Relaxed structures from a DFT study of SiMe3Cl adsorbed on bare tetragonal W2N(001), of the β-Mo2N type

They can include metastable forms and reference structures, such as a clean host or a free molecule. Learned potentials proposed many of the starting structures, and made any amorphous part.

A slab (C3ClH9N32SiW64), relaxed in r2SCAN+rVV10 with the first 48 atoms held:
110
Lattice="12.1025 0 0 0 12.1025 0 0 0 27" pbc="T T F"
W 3.026 0 5
W 9.077 0 5
W 0 3.026 5
W 6.051 3.026 5
W 3.026 6.051 5
W 9.077 6.051 5
W 0 9.077 5
W 6.051 9.077 5
N 4.538 1.513 5.143
N 10.59 1.513 5.143
N 1.513 4.538 5.143
N 7.564 4.538 5.143
N 4.538 7.564 5.143
N 10.59 7.564 5.143
N 1.513 10.59 5.143
N 7.564 10.59 5.143
W 0 0 5.286
W 6.051 0 5.286
W 3.026 3.026 5.286
W 9.077 3.026 5.286
W 0 6.051 5.286
W 6.051 6.051 5.286
W 3.026 9.077 5.286
W 9.077 9.077 5.286
W 1.513 1.513 6.96
W 7.564 1.513 6.96
W 4.538 4.538 6.96
W 10.59 4.538 6.96
W 1.513 7.564 6.96
W 7.564 7.564 6.96
W 4.538 10.59 6.96
W 10.59 10.59 6.96
N 3.026 0 7.103
N 9.077 0 7.103
N 0 3.026 7.103
N 6.051 3.026 7.103
N 3.026 6.051 7.103
N 9.077 6.051 7.103
N 0 9.077 7.103
N 6.051 9.077 7.103
W 4.538 1.513 7.246
W 10.59 1.513 7.246
W 1.513 4.538 7.246
W 7.564 4.538 7.246
W 4.538 7.564 7.246
W 10.59 7.564 7.246
W 1.513 10.59 7.246
W 7.564 10.59 7.246
N 1.512 1.518 9.048
W 0.012 0.011 9.132
W 6.047 -0.001 9.141
N 7.565 1.513 9.076
W 3.01 3.023 9.142
W 9.083 3.024 9.142
N 4.528 4.533 9.076
N 10.597 4.535 9.075
W 0.008 6.041 9.147
W 6.044 6.046 9.145
N 1.514 7.559 9.074
N 7.562 7.563 9.08
W 3.025 9.08 9.142
W 9.08 9.083 9.145
N 4.534 10.592 9.078
N 10.597 10.596 9.076
W 6.053 3.025 9.339
W 3.029 6.054 9.344
W 9.077 6.055 9.34
W 6.054 9.078 9.344
W 12.098 9.073 9.339
W 9.075 12.1 9.342
W 3.021 0.009 9.352
W 0.007 3.019 9.357
W 4.557 1.525 10.978
W 10.581 1.499 10.979
W 1.52 4.544 10.996
W 7.569 4.539 10.982
W 4.537 7.568 10.981
W 10.585 7.562 10.982
W 1.498 10.576 10.977
W 7.557 10.593 10.984
W 1.513 1.492 11.119
W 7.569 1.515 11.083
W 10.567 4.534 11.078
W 4.593 4.567 11.082
W 1.519 7.589 11.079
W 7.566 7.564 11.084
W 4.534 10.591 11.083
W 10.56 10.558 11.083
N 3.051 3.033 11.306
N 12.092 6.068 11.332
N 12.081 12.081 11.31
N 6.052 0.002 11.352
N 9.073 3.022 11.358
N 6.069 6.07 11.37
N 3.031 9.083 11.361
N 9.061 9.068 11.367
H 0.724 4.549 13.154
Cl 1.73 1.251 13.718
H 2.462 4.38 13.659
H 10.786 2.635 13.889
C 1.425 4.418 14.003
H 1.307 5.309 14.624
C 11.19 2.62 14.908
Si 0.921 2.858 14.874
H 10.912 1.672 15.372
H 10.71 3.431 15.462
H 2.825 2.757 16.436
C 1.742 2.66 16.524
H 1.52 1.685 16.96
H 1.387 3.428 17.216

A slab (C3ClH9N32SiW64), relaxed in r2SCAN+rVV10 with the first 48 atoms held:
110
Lattice="12.1025 0 0 0 12.1025 0 0 0 27" pbc="T T F"
W 3.026 0 5
W 9.077 0 5
W 0 3.026 5
W 6.051 3.026 5
W 3.026 6.051 5
W 9.077 6.051 5
W 0 9.077 5
W 6.051 9.077 5
N 4.538 1.513 5.143
N 10.59 1.513 5.143
N 1.513 4.538 5.143
N 7.564 4.538 5.143
N 4.538 7.564 5.143
N 10.59 7.564 5.143
N 1.513 10.59 5.143
N 7.564 10.59 5.143
W 0 0 5.286
W 6.051 0 5.286
W 3.026 3.026 5.286
W 9.077 3.026 5.286
W 0 6.051 5.286
W 6.051 6.051 5.286
W 3.026 9.077 5.286
W 9.077 9.077 5.286
W 1.513 1.513 6.96
W 7.564 1.513 6.96
W 4.538 4.538 6.96
W 10.59 4.538 6.96
W 1.513 7.564 6.96
W 7.564 7.564 6.96
W 4.538 10.59 6.96
W 10.59 10.59 6.96
N 3.026 0 7.103
N 9.077 0 7.103
N 0 3.026 7.103
N 6.051 3.026 7.103
N 3.026 6.051 7.103
N 9.077 6.051 7.103
N 0 9.077 7.103
N 6.051 9.077 7.103
W 4.538 1.513 7.246
W 10.59 1.513 7.246
W 1.513 4.538 7.246
W 7.564 4.538 7.246
W 4.538 7.564 7.246
W 10.59 7.564 7.246
W 1.513 10.59 7.246
W 7.564 10.59 7.246
N 4.545 4.539 9.048
W 0.007 0.002 9.146
W 6.05 0.005 9.142
N 1.521 1.521 9.077
N 7.561 1.52 9.075
W 3.039 3.039 9.134
W 9.067 3.033 9.147
N 10.585 4.539 9.075
W 6.048 6.037 9.14
W 0.003 6.051 9.142
N 1.515 7.559 9.078
N 7.557 7.553 9.075
W 3.025 9.073 9.141
W 9.071 9.069 9.145
N 4.539 10.591 9.076
N 10.588 10.587 9.081
W 9.082 0.002 9.34
W 12.097 3.02 9.339
W 9.08 6.055 9.345
W 0.003 9.081 9.345
W 6.049 9.078 9.339
W 3.021 12.098 9.342
W 6.044 3.031 9.357
W 3.035 6.047 9.353
W 4.524 1.502 10.978
W 10.587 1.509 10.984
W 1.498 4.524 10.977
W 7.568 4.546 10.997
W 4.553 7.581 10.98
W 10.594 7.563 10.98
W 1.517 10.582 10.986
W 7.565 10.595 10.982
W 1.48 1.482 11.084
W 7.557 1.489 11.078
W 4.512 4.53 11.119
W 10.614 4.546 11.08
W 1.515 7.559 11.084
W 7.596 7.622 11.082
W 4.54 10.592 11.083
W 10.589 10.593 11.085
N 3 3 11.312
N 9.093 3.014 11.331
N 6.057 6.075 11.301
N 0.006 6.057 11.361
N 3.027 9.077 11.352
N 9.098 9.096 11.371
N 6.047 12.097 11.358
N 12.093 12.085 11.368
H 7.59 3.748 13.158
H 7.377 5.487 13.645
Cl 4.274 4.731 13.718
H 5.671 1.693 13.87
C 7.438 4.454 13.999
H 8.33 4.364 14.624
C 5.666 2.089 14.892
Si 5.885 3.926 14.87
H 6.489 1.612 15.432
H 4.727 1.798 15.366
H 5.759 5.815 16.449
C 5.679 4.73 16.528
H 4.709 4.489 16.965
H 6.455 4.38 17.213

A slab (C3ClH9N32SiW64), relaxed in r2SCAN+rVV10 with the first 48 atoms held:
110
Lattice="12.1025 0 0 0 12.1025 0 0 0 27" pbc="T T F"
W 3.026 0 5
W 9.077 0 5
W 0 3.026 5
W 6.051 3.026 5
W 3.026 6.051 5
W 9.077 6.051 5
W 0 9.077 5
W 6.051 9.077 5
N 4.538 1.513 5.143
N 10.59 1.513 5.143
N 1.513 4.538 5.143
N 7.564 4.538 5.143
N 4.538 7.564 5.143
N 10.59 7.564 5.143
N 1.513 10.59 5.143
N 7.564 10.59 5.143
W 0 0 5.286
W 6.051 0 5.286
W 3.026 3.026 5.286
W 9.077 3.026 5.286
W 0 6.051 5.286
W 6.051 6.051 5.286
W 3.026 9.077 5.286
W 9.077 9.077 5.286
W 1.513 1.513 6.96
W 7.564 1.513 6.96
W 4.538 4.538 6.96
W 10.59 4.538 6.96
W 1.513 7.564 6.96
W 7.564 7.564 6.96
W 4.538 10.59 6.96
W 10.59 10.59 6.96
N 3.026 0 7.103
N 9.077 0 7.103
N 0 3.026 7.103
N 6.051 3.026 7.103
N 3.026 6.051 7.103
N 9.077 6.051 7.103
N 0 9.077 7.103
N 6.051 9.077 7.103
W 4.538 1.513 7.246
W 10.59 1.513 7.246
W 1.513 4.538 7.246
W 7.564 4.538 7.246
W 4.538 7.564 7.246
W 10.59 7.564 7.246
W 1.513 10.59 7.246
W 7.564 10.59 7.246
N 4.538 10.583 9.049
W 0.004 0.001 9.141
N 1.518 1.512 9.078
N 7.555 1.505 9.077
W 3.026 3.023 9.142
W 9.075 3.019 9.146
N 4.538 4.544 9.075
N 10.593 4.54 9.081
W 0.009 6.057 9.145
W 6.044 6.061 9.147
N 1.524 7.571 9.075
N 7.556 7.567 9.075
W 3.04 9.079 9.139
W 9.071 9.077 9.142
N 10.589 10.589 9.076
W 6.037 12.089 9.135
W 9.082 0.005 9.342
W 6.057 3.031 9.339
W 12.098 3.022 9.345
W 3.021 6.047 9.345
W 9.075 6.046 9.34
W -0.001 9.079 9.339
W 6.046 9.085 9.357
W 3.03 12.094 9.352
W 4.553 1.528 10.978
W 10.597 1.508 10.986
W 1.514 4.534 10.98
W 7.568 4.541 10.984
W 4.533 7.561 10.998
W 10.585 7.563 10.981
W 1.496 10.576 10.979
W 7.575 10.603 10.979
W 1.518 1.51 11.084
W 7.594 1.546 11.084
W 4.53 4.511 11.08
W 10.585 4.539 11.085
W 1.452 7.532 11.082
W 7.59 7.574 11.078
W 4.548 10.619 11.119
W 10.587 10.588 11.083
N 6.078 0.026 11.314
N 6.064 6.032 11.327
N 3.002 9.074 11.297
N 3.019 3.019 11.362
N 9.094 3.034 11.368
N 12.083 6.03 11.372
N 9.084 9.082 11.359
N 0 12.101 11.352
H 5.35 7.61 13.1
H 3.587 7.738 13.566
Cl 4.343 10.852 13.723
C 4.617 7.687 13.931
H 7.366 9.463 13.976
H 4.727 6.767 14.511
Si 5.095 9.214 14.873
C 6.929 9.431 14.98
H 7.383 8.59 15.511
H 7.198 10.353 15.499
H 3.132 9.285 16.36
C 4.212 9.37 16.495
H 4.424 10.328 16.972
H 4.533 8.575 17.174

A slab (C3ClH9N32SiW64), relaxed in r2SCAN+rVV10 with the first 48 atoms held:
110
Lattice="12.1025 0 0 0 12.1025 0 0 0 27" pbc="T T F"
W 3.026 0 5
W 9.077 0 5
W 0 3.026 5
W 6.051 3.026 5
W 3.026 6.051 5
W 9.077 6.051 5
W 0 9.077 5
W 6.051 9.077 5
N 4.538 1.513 5.143
N 10.59 1.513 5.143
N 1.513 4.538 5.143
N 7.564 4.538 5.143
N 4.538 7.564 5.143
N 10.59 7.564 5.143
N 1.513 10.59 5.143
N 7.564 10.59 5.143
W 0 0 5.286
W 6.051 0 5.286
W 3.026 3.026 5.286
W 9.077 3.026 5.286
W 0 6.051 5.286
W 6.051 6.051 5.286
W 3.026 9.077 5.286
W 9.077 9.077 5.286
W 1.513 1.513 6.96
W 7.564 1.513 6.96
W 4.538 4.538 6.96
W 10.59 4.538 6.96
W 1.513 7.564 6.96
W 7.564 7.564 6.96
W 4.538 10.59 6.96
W 10.59 10.59 6.96
N 3.026 0 7.103
N 9.077 0 7.103
N 0 3.026 7.103
N 6.051 3.026 7.103
N 3.026 6.051 7.103
N 9.077 6.051 7.103
N 0 9.077 7.103
N 6.051 9.077 7.103
W 4.538 1.513 7.246
W 10.59 1.513 7.246
W 1.513 4.538 7.246
W 7.564 4.538 7.246
W 4.538 7.564 7.246
W 10.59 7.564 7.246
W 1.513 10.59 7.246
W 7.564 10.59 7.246
N 4.534 10.591 9.048
N 1.516 1.506 9.075
N 7.556 1.505 9.076
W 3.027 3.02 9.143
W 9.07 3.022 9.146
N 4.538 4.538 9.076
N 10.591 4.541 9.081
W 0.005 6.059 9.145
W 6.052 6.055 9.141
N 1.52 7.576 9.076
N 7.562 7.569 9.078
W 3.03 9.093 9.144
W 9.074 9.077 9.142
N 10.595 10.589 9.075
W 0.01 12.095 9.147
W 6.039 12.09 9.13
W 9.081 0.005 9.339
W 6.055 3.03 9.342
W 12.098 3.025 9.34
W 9.075 6.048 9.345
W 3.027 6.05 9.34
W 12.099 9.073 9.345
W 6.041 9.081 9.353
W 3.032 12.096 9.357
W 4.554 1.522 10.978
W 10.594 1.516 10.984
W 1.512 4.534 10.982
W 7.56 4.546 10.985
W 4.526 7.545 10.98
W 10.586 7.565 10.981
W 1.507 10.583 10.996
W 7.577 10.605 10.977
W 1.52 1.537 11.078
W 7.598 1.544 11.083
W 4.536 4.533 11.083
W 10.59 4.535 11.085
W 1.482 7.509 11.083
W 7.562 7.57 11.084
W 4.557 10.591 11.119
W 10.563 10.582 11.08
N 6.073 0.022 11.306
N 12.086 0.01 11.332
N 3.018 9.051 11.308
N 3.03 3.03 11.359
N 9.087 3.043 11.368
N 12.082 6.033 11.371
N 6.05 6.051 11.352
N 9.07 9.071 11.362
H 1.472 11.374 13.178
H 1.703 9.638 13.662
Cl 4.804 10.395 13.717
H 3.404 1.331 13.859
C 1.64 10.672 14.018
H 0.755 10.755 14.654
C 3.417 0.941 14.884
Si 3.199 11.207 14.874
H 4.361 1.235 15.347
H 2.599 1.421 15.428
H 3.33 9.328 16.466
C 3.42 10.413 16.535
H 4.398 10.65 16.957
H 2.656 10.774 17.228

A slab (C3ClH9N32SiW64), relaxed in r2SCAN+rVV10 with the first 48 atoms held:
110
Lattice="12.1025 0 0 0 12.1025 0 0 0 27" pbc="T T F"
W 3.026 0 5
W 9.077 0 5
W 0 3.026 5
W 6.051 3.026 5
W 3.026 6.051 5
W 9.077 6.051 5
W 0 9.077 5
W 6.051 9.077 5
N 4.538 1.513 5.143
N 10.59 1.513 5.143
N 1.513 4.538 5.143
N 7.564 4.538 5.143
N 4.538 7.564 5.143
N 10.59 7.564 5.143
N 1.513 10.59 5.143
N 7.564 10.59 5.143
W 0 0 5.286
W 6.051 0 5.286
W 3.026 3.026 5.286
W 9.077 3.026 5.286
W 0 6.051 5.286
W 6.051 6.051 5.286
W 3.026 9.077 5.286
W 9.077 9.077 5.286
W 1.513 1.513 6.96
W 7.564 1.513 6.96
W 4.538 4.538 6.96
W 10.59 4.538 6.96
W 1.513 7.564 6.96
W 7.564 7.564 6.96
W 4.538 10.59 6.96
W 10.59 10.59 6.96
N 3.026 0 7.103
N 9.077 0 7.103
N 0 3.026 7.103
N 6.051 3.026 7.103
N 3.026 6.051 7.103
N 9.077 6.051 7.103
N 0 9.077 7.103
N 6.051 9.077 7.103
W 4.538 1.513 7.246
W 10.59 1.513 7.246
W 1.513 4.538 7.246
W 7.564 4.538 7.246
W 4.538 7.564 7.246
W 10.59 7.564 7.246
W 1.513 10.59 7.246
W 7.564 10.59 7.246
W 6.071 0.001 8.912
W 6.032 6.039 9.031
W 12.096 0.011 9.126
N 1.506 1.531 9.06
N 7.553 1.508 9.065
N 4.542 4.533 9.068
N 10.59 4.526 9.073
W 0.007 6.045 9.134
N 7.546 7.544 9.108
N 1.528 7.572 9.08
N 4.562 10.622 9.116
N 10.58 10.578 9.075
W 9.052 3.005 9.174
W 3.028 3.062 9.153
W 3.046 9.089 9.173
W 9.053 9.051 9.178
W 2.984 0.007 9.314
W 9.119 0.021 9.322
W 0.007 3.023 9.335
W 3 6.023 9.336
W 5.992 9.027 9.323
W 12.098 9.069 9.328
W 6.107 3.054 9.357
W 9.095 6.025 9.36
W 4.505 1.434 10.945
W 1.457 10.615 10.946
N 6.019 0.061 10.95
W 10.625 1.497 10.97
W 1.506 4.559 10.982
W 7.523 4.565 10.976
W 10.651 7.534 10.958
W 4.666 7.569 11.041
W 1.531 1.515 11.057
W 7.726 1.521 11.111
W 4.479 4.444 11.079
W 10.605 4.52 11.072
W 1.51 7.541 11.079
W 4.412 10.465 11.148
W 10.641 10.589 11.071
W 7.509 10.733 11.085
N 6.064 6.015 11.152
W 7.699 7.794 11.217
N 0.01 0.037 11.386
N 2.968 3.016 11.386
N 9.136 3.073 11.411
N 0.005 6.025 11.394
N 2.883 9.036 11.372
N 9.251 9.133 11.382
Si 6.043 9.124 12.6
C 7.772 11.95 12.973
Cl 4.08 0.03 13.08
H 7.73 1.007 13.058
H 9.158 6.529 13.274
C 8.21 7.087 13.254
H 8.697 11.714 13.505
H 7.442 6.406 13.645
H 6.916 11.755 13.624
H 8.319 7.896 13.981
C 6.007 9.244 14.487
H 5.159 9.853 14.807
H 5.901 8.25 14.927
H 6.918 9.696 14.888

A slab (C3ClH9N32SiW64), relaxed in r2SCAN+rVV10 with the first 48 atoms held:
110
Lattice="12.1025 0 0 0 12.1025 0 0 0 27" pbc="T T F"
W 3.026 0 5
W 9.077 0 5
W 0 3.026 5
W 6.051 3.026 5
W 3.026 6.051 5
W 9.077 6.051 5
W 0 9.077 5
W 6.051 9.077 5
N 4.538 1.513 5.143
N 10.59 1.513 5.143
N 1.513 4.538 5.143
N 7.564 4.538 5.143
N 4.538 7.564 5.143
N 10.59 7.564 5.143
N 1.513 10.59 5.143
N 7.564 10.59 5.143
W 0 0 5.286
W 6.051 0 5.286
W 3.026 3.026 5.286
W 9.077 3.026 5.286
W 0 6.051 5.286
W 6.051 6.051 5.286
W 3.026 9.077 5.286
W 9.077 9.077 5.286
W 1.513 1.513 6.96
W 7.564 1.513 6.96
W 4.538 4.538 6.96
W 10.59 4.538 6.96
W 1.513 7.564 6.96
W 7.564 7.564 6.96
W 4.538 10.59 6.96
W 10.59 10.59 6.96
N 3.026 0 7.103
N 9.077 0 7.103
N 0 3.026 7.103
N 6.051 3.026 7.103
N 3.026 6.051 7.103
N 9.077 6.051 7.103
N 0 9.077 7.103
N 6.051 9.077 7.103
W 4.538 1.513 7.246
W 10.59 1.513 7.246
W 1.513 4.538 7.246
W 7.564 4.538 7.246
W 4.538 7.564 7.246
W 10.59 7.564 7.246
W 1.513 10.59 7.246
W 7.564 10.59 7.246
W 9.078 9.097 8.912
W 3.014 9.058 9.031
N 1.501 1.513 9.073
N 7.552 1.503 9.075
W 3.019 3.032 9.134
W 9.088 3.019 9.126
N 10.608 4.532 9.06
N 4.547 4.554 9.08
N 1.508 7.568 9.068
N 7.596 7.588 9.116
N 4.519 10.571 9.108
N 10.584 10.578 9.065
W 0.036 6.054 9.153
W 6.064 6.072 9.173
W 6.026 12.078 9.179
W 12.082 12.078 9.174
W 9.098 0.042 9.322
W 6.043 3.021 9.328
W 12.1 3.033 9.335
W 2.998 6.026 9.336
W 9.083 6.01 9.314
W 6.002 9.018 9.323
W 2.999 0.018 9.361
W 0.029 9.133 9.357
W 7.589 4.482 10.946
W 10.511 7.53 10.944
N 9.138 9.045 10.95
W 10.573 1.548 10.97
W 4.508 1.574 10.958
W 1.533 4.532 10.982
W 4.545 7.691 11.041
W 1.54 10.549 10.976
W 1.494 1.528 11.072
W 7.562 1.564 11.071
W 4.515 4.536 11.079
W 10.592 4.557 11.057
W 7.44 7.438 11.148
W 1.418 7.504 11.079
W 7.707 10.535 11.085
W 10.598 10.752 11.111
N 2.99 9.089 11.152
W 4.768 10.723 11.217
N 0.047 0.059 11.411
N 6.106 0.174 11.383
N 2.999 3.031 11.394
N 9.113 3.036 11.385
N 6.01 5.909 11.372
N 12.093 5.994 11.386
Si 6.1 9.069 12.6
C 8.925 10.797 12.973
Cl 9.108 7.106 13.079
H 10.084 10.751 13.057
H 3.473 0.051 13.275
C 4.056 11.221 13.256
H 8.691 11.722 13.505
H 8.728 9.941 13.624
H 3.399 10.437 13.653
H 4.867 11.354 13.978
C 6.225 9.039 14.487
H 6.874 8.221 14.806
H 5.239 8.886 14.93
H 6.633 9.972 14.885

A slab (C3ClH9N32SiW64), relaxed in rev-vdW-DF2 with the first 48 atoms held:
110
Lattice="12.1522 0 0 0 12.1522 0 0 0 27.1107" pbc="T T F"
W 3.038 0 5.021
W 9.114 0 5.021
W 0 3.038 5.021
W 6.076 3.038 5.021
W 3.038 6.076 5.021
W 9.114 6.076 5.021
W 0 9.114 5.021
W 6.076 9.114 5.021
N 4.557 1.519 5.164
N 10.633 1.519 5.164
N 1.519 4.557 5.164
N 7.595 4.557 5.164
N 4.557 7.595 5.164
N 10.633 7.595 5.164
N 1.519 10.633 5.164
N 7.595 10.633 5.164
W 0 0 5.308
W 6.076 0 5.308
W 3.038 3.038 5.308
W 9.114 3.038 5.308
W 0 6.076 5.308
W 6.076 6.076 5.308
W 3.038 9.114 5.308
W 9.114 9.114 5.308
W 1.519 1.519 6.989
W 7.595 1.519 6.989
W 4.557 4.557 6.989
W 10.633 4.557 6.989
W 1.519 7.595 6.989
W 7.595 7.595 6.989
W 4.557 10.633 6.989
W 10.633 10.633 6.989
N 3.038 0 7.132
N 9.114 0 7.132
N 0 3.038 7.132
N 6.076 3.038 7.132
N 3.038 6.076 7.132
N 9.114 6.076 7.132
N 0 9.114 7.132
N 6.076 9.114 7.132
W 4.557 1.519 7.276
W 10.633 1.519 7.276
W 1.519 4.557 7.276
W 7.595 4.557 7.276
W 4.557 7.595 7.276
W 10.633 7.595 7.276
W 1.519 10.633 7.276
W 7.595 10.633 7.276
N 1.523 1.524 9.119
N 7.592 1.522 9.12
N 4.559 4.556 9.093
N 10.632 4.557 9.118
N 1.523 7.591 9.121
N 7.59 7.59 9.119
N 4.557 10.633 9.118
N 10.634 10.633 9.122
W 0.005 0.004 9.185
W 6.075 0.004 9.183
W 3.046 3.047 9.175
W 9.11 3.039 9.184
W 0.005 6.075 9.182
W 6.068 6.067 9.177
W 3.038 9.11 9.182
W 9.11 9.109 9.185
W 9.116 -0.001 9.386
W 6.07 3.044 9.395
W 12.15 3.037 9.386
W 3.045 6.07 9.398
W 9.117 6.079 9.385
W 0 9.115 9.387
W 6.077 9.116 9.386
W 3.036 12.15 9.385
W 4.545 1.51 11.04
W 10.629 1.517 11.046
W 1.506 4.545 11.041
W 7.604 4.567 11.04
W 4.569 7.61 11.041
W 10.638 7.593 11.045
W 1.521 10.628 11.046
W 7.597 10.638 11.045
W 1.492 1.492 11.138
W 7.594 1.517 11.134
W 10.635 4.56 11.136
W 1.52 7.593 11.138
W 7.623 7.625 11.138
W 4.555 10.635 11.137
W 10.633 10.633 11.138
W 4.554 4.56 11.175
N 3.023 3.022 11.353
N 9.118 3.036 11.391
N 0.001 6.076 11.395
N 6.092 6.093 11.355
N 3.039 9.114 11.393
N 9.127 9.125 11.406
N 6.077 12.15 11.393
N 12.142 12.14 11.405
H 7.611 3.919 13.639
H 5.536 1.641 13.78
Cl 4.292 4.81 13.757
C 7.35 4.259 14.66
H 7.474 5.351 14.705
C 5.295 1.923 14.82
H 4.244 1.663 15.015
Si 5.618 3.734 15.092
H 8.079 3.794 15.344
H 5.935 1.316 15.481
C 5.067 4.345 16.766
H 4.009 4.106 16.948
H 5.196 5.434 16.852
H 5.666 3.866 17.556

A slab (C3ClH9N32SiW64), relaxed in vdW-DF2 with the first 48 atoms held:
110
Lattice="12.4571 0 0 0 12.4571 0 0 0 27.7911" pbc="T T F"
W 3.115 0 5.146
W 9.343 0 5.146
W 0 3.115 5.146
W 6.228 3.115 5.146
W 3.115 6.228 5.146
W 9.343 6.228 5.146
W 0 9.343 5.146
W 6.228 9.343 5.146
N 4.671 1.557 5.294
N 10.9 1.557 5.294
N 1.557 4.671 5.294
N 7.786 4.671 5.294
N 4.671 7.786 5.294
N 10.9 7.786 5.294
N 1.557 10.9 5.294
N 7.786 10.9 5.294
W 0 0 5.441
W 6.228 0 5.441
W 3.115 3.115 5.441
W 9.343 3.115 5.441
W 0 6.228 5.441
W 6.228 6.228 5.441
W 3.115 9.343 5.441
W 9.343 9.343 5.441
W 1.557 1.557 7.164
W 7.786 1.557 7.164
W 4.671 4.671 7.164
W 10.9 4.671 7.164
W 1.557 7.786 7.164
W 7.786 7.786 7.164
W 4.671 10.9 7.164
W 10.9 10.9 7.164
N 3.115 0 7.311
N 9.343 0 7.311
N 0 3.115 7.311
N 6.228 3.115 7.311
N 3.115 6.228 7.311
N 9.343 6.228 7.311
N 0 9.343 7.311
N 6.228 9.343 7.311
W 4.671 1.557 7.458
W 10.9 1.557 7.458
W 1.557 4.671 7.458
W 7.786 4.671 7.458
W 4.671 7.786 7.458
W 10.9 7.786 7.458
W 1.557 10.9 7.458
W 7.786 10.9 7.458
W 3.1 3.104 9.297
W 9.334 3.11 9.346
W 3.111 9.333 9.343
W 0.006 0.004 9.42
W 6.233 0 9.416
N 1.559 1.56 9.359
N 7.78 1.56 9.359
N 4.649 4.648 9.363
N 10.889 4.659 9.361
W 0.002 6.234 9.417
W 6.216 6.218 9.439
N 1.562 7.78 9.362
N 7.777 7.778 9.366
W 9.347 9.346 9.363
N 4.659 10.889 9.36
N 10.896 10.895 9.361
W 9.352 0.008 9.676
W 6.241 3.149 9.687
W 12.456 3.118 9.677
W 3.151 6.243 9.694
W 9.366 6.245 9.672
W 0.009 9.351 9.679
W 6.242 9.362 9.674
W 3.112 12.452 9.676
W 4.594 1.624 11.306
W 10.834 1.623 11.334
W 1.62 4.591 11.31
W 7.873 4.62 11.329
W 10.845 7.846 11.334
W 4.619 7.879 11.333
W 1.626 10.835 11.336
W 7.848 10.846 11.333
W 1.446 1.444 11.443
W 7.707 1.486 11.437
W 11.016 4.777 11.442
W 1.485 7.702 11.442
W 7.763 7.76 11.439
W 4.776 11.019 11.441
W 10.973 10.975 11.44
N 3.124 3.126 11.518
W 4.816 4.81 11.48
N 9.36 3.127 11.586
N 3.126 9.36 11.585
N 9.365 9.364 11.632
N 6.302 6.299 11.728
N 6.249 0.019 11.753
N 0.019 6.245 11.755
N 12.44 12.44 11.753
Cl 4.452 4.958 14.188
H 5.206 1.562 14.297
H 7.638 3.562 14.324
C 4.914 1.91 15.293
C 7.346 3.899 15.323
H 3.826 1.835 15.374
H 7.635 4.948 15.428
Si 5.508 3.66 15.61
H 5.361 1.227 16.023
H 7.914 3.311 16.051
C 4.935 4.327 17.271
H 3.85 4.254 17.373
H 5.222 5.373 17.4
H 5.391 3.748 18.08

A slab (C3ClH9N32SiW64), relaxed in rev-vdW-DF2 with the first 48 atoms held:
110
Lattice="12.1522 0 0 0 12.1522 0 0 0 27.1107" pbc="T T F"
W 3.038 0 5.021
W 9.114 0 5.021
W 0 3.038 5.021
W 6.076 3.038 5.021
W 3.038 6.076 5.021
W 9.114 6.076 5.021
W 0 9.114 5.021
W 6.076 9.114 5.021
N 4.557 1.519 5.164
N 10.633 1.519 5.164
N 1.519 4.557 5.164
N 7.595 4.557 5.164
N 4.557 7.595 5.164
N 10.633 7.595 5.164
N 1.519 10.633 5.164
N 7.595 10.633 5.164
W 0 0 5.308
W 6.076 0 5.308
W 3.038 3.038 5.308
W 9.114 3.038 5.308
W 0 6.076 5.308
W 6.076 6.076 5.308
W 3.038 9.114 5.308
W 9.114 9.114 5.308
W 1.519 1.519 6.989
W 7.595 1.519 6.989
W 4.557 4.557 6.989
W 10.633 4.557 6.989
W 1.519 7.595 6.989
W 7.595 7.595 6.989
W 4.557 10.633 6.989
W 10.633 10.633 6.989
N 3.038 0 7.132
N 9.114 0 7.132
N 0 3.038 7.132
N 6.076 3.038 7.132
N 3.038 6.076 7.132
N 9.114 6.076 7.132
N 0 9.114 7.132
N 6.076 9.114 7.132
W 4.557 1.519 7.276
W 10.633 1.519 7.276
W 1.519 4.557 7.276
W 7.595 4.557 7.276
W 4.557 7.595 7.276
W 10.633 7.595 7.276
W 1.519 10.633 7.276
W 7.595 10.633 7.276
W 9.118 9.132 8.966
N 1.509 1.519 9.117
N 7.584 1.511 9.118
N 10.651 4.548 9.104
N 4.562 4.57 9.121
N 1.512 7.599 9.113
W 3.029 9.103 9.097
N 4.542 10.62 9.134
N 10.632 10.625 9.105
W 3.032 3.043 9.172
W 9.122 3.031 9.167
W 0.032 6.08 9.192
W 6.088 6.093 9.21
N 7.624 7.612 9.153
W 6.048 12.128 9.215
W 12.135 12.13 9.212
W 3.016 0.018 9.402
W 9.133 0.039 9.362
W 6.068 3.032 9.374
W 12.151 3.045 9.378
W 9.121 6.034 9.356
W 3.011 6.054 9.378
W 6.031 9.059 9.356
W 0.029 9.168 9.4
W 4.534 1.579 11.025
W 10.62 1.555 11.032
W 7.615 4.501 11.014
W 1.54 4.553 11.043
W 10.558 7.559 11.005
N 9.172 9.082 11.01
W 1.543 10.603 11.04
W 1.504 1.532 11.128
W 7.596 1.56 11.126
W 4.535 4.553 11.133
W 10.638 4.574 11.112
W 1.441 7.54 11.135
W 4.572 7.71 11.097
W 7.728 10.586 11.138
W 7.487 7.48 11.199
N 3.005 9.129 11.224
W 10.629 10.786 11.163
W 4.755 10.736 11.269
N 0.039 0.052 11.445
N 6.115 0.152 11.412
N 3.013 3.045 11.427
N 9.147 3.046 11.419
N 6.038 5.95 11.405
N 12.148 6.027 11.425
Si 6.131 9.106 12.666
C 8.959 10.847 13.03
Cl 9.141 7.135 13.132
H 10.126 10.835 13.118
C 4.091 11.222 13.336
H 3.435 12.113 13.345
H 8.704 11.774 13.565
H 8.771 9.978 13.678
H 3.509 10.397 13.784
H 4.925 11.446 14.02
C 6.246 9.053 14.561
H 6.905 8.229 14.87
H 5.252 8.882 14.997
H 6.646 9.99 14.978
